Calculations on monoclinic Ba2Mg2Au2Si3Ge (C2, No. 5) with PBEsol (remark: doubtful: it relaxed to a cell whose proportions differ from the given one's by over 8%) yield a volume of 21.8 Å³ per atom.
Calculations on monoclinic BaScAuSe3 (P21/m, No. 11) with TASK yield a harmonic average of the effective mass of holes over crystal directions of 0.581 m_e.
Calculations on the (010) surface of Ag2In (Pnma) (8.4 Å film) with HSE06 (remark: doubtful: it includes the strain energy of another functional's geometry) yield a γ_surf of 0.76 J m⁻².
With BEEF-vdW, we obtain for Re_Zn (site 2 of 4) in 8H-ZnS (1 of 24 replaced) a net spin magnetisation per cell of 1 Bohr magnetons and a highest spin moment of any atom of 0.559 Bohr magnetons.
With PBEsol, we obtain for tetragonal Y5NiAu4 (1 1 0) (P4/mmm, No. 123) (film thickness 5.0 Å) an E_vac − EF of 3.25 eV.
Calculations on neutral C_i in orthorhombic LuPtAl (Pnma, No. 62) (24-atom supercell) with PBEsol yield an electronic density of states near the Fermi level (within about 0.4 eV) of 0.459 states/eV per atom.
Calculations on the (100) surface of Sc2CoSi2 (P4/mbm) (15.2 Å film) with r2SCAN yield an average nearest-neighbor distance of 2.461 Å, a film thickness (nucleus to nucleus) of 14.38 Å and a minimum atomic pair distance r_min of 2.214 Å.
With PBEsol, we obtain for orthorhombic In2AlGa5Sb2As6 (Fmm2, No. 42) a volume of 25.6 Å³ per atom.
Calculations on Ni_Zn in ZnGeO3 ilmenite (1 of 8 replaced) with HISS yield a calculated max. energy gap near EF of 5.739 eV, a calculated HOMO-LUMO gap of 5.739 eV, a net spin magnetisation per cell of 2 Bohr magnetons and a highest spin moment of any atom of 1.776 Bohr magnetons.
Calculations on P_As in monoclinic Pd7InSb2As2 (C2/m, No. 12) (1 of 8 replaced) with PBEsol yield a substitution energy of -0.33 eV.
Calculations on tetragonal LaCoAl6 (P4/mmm, No. 123) with HSE06 yield an electronic density of states near the Fermi level (within about 0.4 eV) of 0.284 states/eV per atom.
Calculations on triclinic NbSe2IBr (P-1, No. 2) with HSE06+D3(BJ) (remark: doubtful: it includes the strain energy of another functional's geometry) yield a formation energy of -0.90 eV atom⁻¹.
With PBEsol, we obtain for orthorhombic HfCoNi3Ga3 (I212121, No. 24) an electronic density of states near the Fermi level (within about 0.4 eV) of 0.643 states/eV per atom and an energy relative to the composition-weighted average of HfCo4Ga3 and HfNi4Ga3 in their P4/mmm forms of 8.639 meV per atom.
Calculations on Sb_Hg in tetragonal CsLiHgTe2 (I-4m2, No. 119) (1 of 5 replaced) with DD-RSH-CAM yield a calculated max. energy gap near EF of 0.757 eV, a calculated HOMO-LUMO gap of 0.571 eV, a net spin magnetisation per cell of 1 Bohr magnetons and a highest spin moment of any atom of 0.311 Bohr magnetons.
With PET-OMat-S (machine-learned potential), we obtain for Ge substituting for C in YMn2Al2C (P4/mmm) (1 in 4) a substitution energy of 0.30 eV.
With HLE16, we obtain for Mg2CdSe2Te (Cmc21) a calculated energy band gap of 2.93 eV.